{"formula": "hydroxylated (-111) face of monoclinic-phase ZrO2 bearing 4.5 bridging OH groups per square nanometer", "case": "C atom (in C11H24HfN3; bonded to H, 2 C and Hf; one of 5 alike) of reacted HfCp(NMe2)3 (turned into C11H24HfN3 (with H from the slab, on O)), coverage 0.75 × 10¹⁴ cm⁻²", "xc": "PBEsol ΔSCF on r²SCAN+rVV10 geometries", "remark": "not checked against measurements; other products may be lower", "core-level C 1s binding-energy shift (relative to C bonded to H, 2 C and Hf in gaseous HfCp(NMe2)3) [eV]": -0.24}
{"formula": "Si(111):H (1 H per top Si)", "case": "etch step (*Si)2Si(OH)2 + H2O(g) → (*Si)Si(OH)3 + *SiH (H2O breaking the Si-Si back bond; once the site has reacted with 1 H2O), A_cell = 1.15 nm²", "xc": "transition-state theory on HSE06-D3(BJ)//r²SCAN+rVV10", "remark": "r2SCAN+rVV10 missed its lab check on barriers", "log10 of the rate of crossing the barrier in s⁻¹ (from the gas at 1 Torr, per free site, 25 °C)": -13.6, "log10 of the rate of crossing the barrier in s⁻¹ (from the gas at 1 Torr, per free site, 250 °C)": -7.2, "log10 of the rate of crossing the barrier in s⁻¹ (from the gas at 1 Torr, per free site, 600 °C)": -3.8, "log10 of the rate constant of crossing the barrier in s⁻¹ (from the adsorbed state, 25 °C)": -10.0, "log10 of the rate constant of crossing the barrier in s⁻¹ (from the adsorbed state, 250 °C)": -0.9, "log10 of the rate constant of crossing the barrier in s⁻¹ (from the adsorbed state, 600 °C)": 3.9}